DFT results

[PBE+D3(BJ)] S5SeTiZr (space group Pm), two-dimensional (2D) nanosheet, number of layers: 2 (remark: doubtful): conduction band minimum below the vacuum level = 5.5 eV
[RPBE] L21 InMnNi2, (110)-oriented surface, film 8.4 angstroms in thickness: magnetic moment per atom = 1.1 μ_B/atom
[PBE+D3(BJ)] InSb3Se2Te4 (space group Pm), two-dimensional (2D) nanosheet, 1-layer slab (remark: doubtful): ionisation energy = 4.8 eV
[PBE] GeN8Si5 (space group Pm), N-site S (site 6 of 8), 1-in-24 replacement: a = 7.685 Å, unit-cell parameter b = 3.021 Å, cell length c = 7.755 Å, ⟨d⟩ from the doped site to its 3 NNs = 2.142 Å, relative variation of the volume per atom = 2.765 %
[PBEsol] delta′-dititanium nitride: a = 4.108 Å, cell length c = 8.775 Å [measured: a = 4.198, c = 8.591 Å (delta', ThSi2 type, 298 K, composition about 38 at.% N)]
[rSCAN] BaGe5 (space group Imma), (110)-oriented surface, film 8.4 angstroms in thickness: E_vac − EF = 4.1 eV
[MACE-MPA-0 (machine-learned potential)] AlO4ScZn (space group R3m): atomic volume = 11 Å³ per atom
[PBEsol] NbO4Ru (space group Cmmm), neutral O vacancy (next to 1 Nb and 2 Ru), 24 atoms per supercell: density of electronic states g(E) within roughly 0.4 eV on either side of the Fermi level = 0.565 states/eV per atom
[r2SCAN] BaSr2Ti2SnO9 (space group P3m1): average electron effective mass = 1.31 m_0
[rSCAN] cesium magnesium fluoride (space group Pm-3m), Mg-site In, 25% In doping: net magnetic moment of the simulation cell (spin only) = 1 Bohr magnetons, maximum local spin moment = 0.359 Bohr magnetons
[PBEsol] Ge3N8Zr3 (space group R-3m), neutral Zr vacancy (6-fold site), relative to the pure elements, supercell of 28 atoms: E_f = 10.9 eV
[PBE] Ge2Ni5Pt3Si2 (space group P3m1), Pt-site Zn (next to 3 Ge, 3 Ni, 3 Pt and 1 Si), 11.1% Zn doping: density of electronic states g(E) within roughly 0.4 eV on either side of the Fermi level = 0.378 states/eV per atom